SiMe4 adsorbed on bare Pt(111) (coverage 0.94 per nm², intact) was studied in vdW-DF2 (remark: the same calculation in r2SCAN+rVV10 missed its lab check), where its E_ad (negative values indicate attraction to the surface) equals -0.46 eV. octafluorocyclobutane adsorbed on fluorinated rutile TiO2(110), with 5.2 terminal F and 5.2 bridging F per nm² (adsorbed without dissociation, 0.87/nm²) was studied in ωB97M-V//r2SCAN+rVV10 (remark: not checked against measurements; depends on the slab's thickness; the surface is metastable, as it has a lower form), where its E_ad (negative values indicate attraction to the surface) equals -0.43 eV. Within r2SCAN+rVV10, TiI4 on the TiN(111) surface passivated by a complete layer of NH where the next N layer would be (adsorbed without dissociation, 1.08/nm²) (remark: not checked against measurements; an idealized termination) is found to have an E_ad (negative values indicate attraction to the surface) of -1.42 eV. Ni(iPr-dad)2 adsorbed on Al/Ni-terminated NiAl(110) precovered with 8.5 H per nm² (1.64 nm² cell, iPr-dad: 1,4-diisopropyl-1,4-diazabutadiene) was studied in rev-vdW-DF2 (remark: this method missed its lab check on clean surfaces), where its adsorption energy, with more negative values meaning stronger binding equals -1.00 eV and its adsorption energy penalty vs. the clean surface (positive = weaker binding) equals 0.17 eV. hexafluoroacetylacetone (enol) adsorbed on Si(100)-(2×1), with one NH2 and one H on each dimer, and every NH2 on the same side of the row (adsorbed without dissociation, 0.85/nm²) was studied in r2SCAN+rVV10 (remark: not checked against measurements; at best metastable, as a reacted form is lower in r2SCAN+rVV10), where its E_ad (negative values indicate attraction to the surface) equals -0.63 eV. Within HSE06-D3//r2SCAN+rVV10, adsorption structure of CO on bare, non-hydroxylated β-Si3N4(10-10) (adsorbed without dissociation, 0.76/nm²) (remark: not checked against measurements; a bond of the surface opens) is found to have an E_ad (negative values indicate attraction to the surface) of -1.54 eV. Co(acac)2 adsorbed on Co/Si-terminated CoSi(100) precovered with 10.2 H per nm² (1.56 nm² cell, acac: acetylacetonate) was studied in rev-vdW-DF2 (remark: this method missed its lab check on clean surfaces), where its adsorption energy, with more negative values meaning stronger binding equals -1.66 eV and its adsorption energy penalty vs. the clean surface (positive = weaker binding) equals 1.24 eV. iodine adatom on PF3-precovered ruthenium (0001) (2.9 × 10¹⁴ PF3 per cm²) (lateral cell area: 1.02 nm²) was studied in r2SCAN+rVV10//rev-vdW-DF2 (remark: the same calculation in rev-vdW-DF2 missed its lab check on clean surfaces), where its adsorption energy, with more negative values meaning stronger binding equals -3.88 eV and its adsorption energy penalty vs. the clean surface (positive = weaker binding) equals 0.03 eV. SiH2Cl2 adsorbed on Si-terminated CoSi2(111) precovered with 9.0 Cl per nm² (lateral cell area: 1.12 nm²) was studied in rev-vdW-DF2 (remark: this method missed its lab check on clean surfaces; the surface itself rearranges; may include a further rebuilding of the surface), where its adsorption energy, with more negative values meaning stronger binding equals -0.26 eV and its adsorption energy penalty vs. the clean surface (positive = weaker binding) equals 0.09 eV. Within r2SCAN+rVV10//rev-vdW-DF2, Rh(C5H7O2)3 adsorbed on Si-modified Rh(211) (4.5 Si adatoms per nm²) (1.78 nm² cell, acac: acetylacetonate) (remark: the same calculation in rev-vdW-DF2 missed its lab check on clean surfaces; the slab's lower magnetic state isn't used) is found to have an adsorption energy, with more negative values meaning stronger binding of -3.74 eV and an adsorption energy penalty vs. the clean surface (positive = weaker binding) of -0.25 eV. Mo(CO)6 adsorbed on Mo(321) precovered with 10.8 O per nm² (1.67 nm² cell) was studied in r2SCAN+rVV10//rev-vdW-DF2 (remark: the same calculation in rev-vdW-DF2 missed its lab check on clean surfaces; an adsorbed state may be short-lived), where its adsorption energy, with more negative values meaning stronger binding equals -0.65 eV. Within RPBE//rev-vdW-DF2, CH3 adsorbed on Si-terminated tetragonal WSi2(112) precovered with 14.5 Si per nm² (1.24 nm² cell) (remark: the same calculation in rev-vdW-DF2 missed its lab check on clean surfaces; the surface itself rearranges; an adsorbed state may be short-lived; the search may have missed a lower arrangement of the layer) is found to have an adsorption energy, with more negative values meaning stronger binding of -2.69 eV and an adsorption energy penalty vs. the clean surface (positive = weaker binding) of -0.15 eV. C2H6/D0_23-ZrAl3(110) (Al-terminated) was studied in r2SCAN+rVV10//rev-vdW-DF2 (remark: the same calculation in rev-vdW-DF2 missed its lab check), where its adsorption energy, with more negative values meaning stronger binding equals -0.21 eV and its formation energy relative to CH4(g) and H2(g) equals 0.60 eV. Al(N(CH3)2)3 adsorbed on Al-terminated RuAl(100) precovered with 1.9 tmm per nm² (1.61 nm² cell, tmm: trimethylenemethane) was studied in r2SCAN+rVV10//rev-vdW-DF2 (remark: the same calculation in rev-vdW-DF2 missed its lab check on clean surfaces), where its adsorption energy, with more negative values meaning stronger binding equals -2.56 eV and its adsorption energy penalty vs. the clean surface (positive = weaker binding) equals 0.56 eV. H2O adsorbed on Ir(211) precovered with 9.1 O per nm² (1.09 nm² cell) was studied in RPBE//rev-vdW-DF2 (remark: the same calculation in rev-vdW-DF2 missed its lab check on clean surfaces; the layer has a lower arrangement that the search missed; the search may have missed a lower arrangement of the layer), where its adsorption energy, with more negative values meaning stronger binding equals -0.30 eV and its adsorption energy penalty vs. the clean surface (positive = weaker binding) equals -0.01 eV. Within RPBE//rev-vdW-DF2, HCN on nitrogen-covered, Al-terminated θ-CuAl2(001) (N coverage 8.2 nm⁻²) (lateral cell area: 1.46 nm²) (remark: the same calculation in rev-vdW-DF2 missed its lab check on clean surfaces; the surface itself rearranges; the layer rearranges into a higher form than its reference, and a lower one may exist; the layer has a lower arrangement that the search missed; the search may have missed a lower arrangement of the layer; may include a further rebuilding of the surface) is found to have an adsorption energy, with more negative values meaning stronger binding of -1.44 eV and an adsorption energy penalty vs. the clean surface (positive = weaker binding) of -0.34 eV.